Calculated properties

According to r2SCAN+rVV10, the reaction Ru(EtCp)2 → C14H17Ru* + H* (by C-H scission; Ru(EtCp)2 = bis(ethylcyclopentadienyl)ruthenium) at a full inhibitor layer of (dimethylamino)trimethylsilane (bound by SiMe3(NMe2) → SiC5H14N* + ½ H2; 2.0 per nm²), less one molecule per cell, on bare Mo(110) surface (1.54 nm² periodic slab model) (remark: not checked against measurements) has an energy change of reaction from isolated reactants to adsorbed products of -2.68 eV.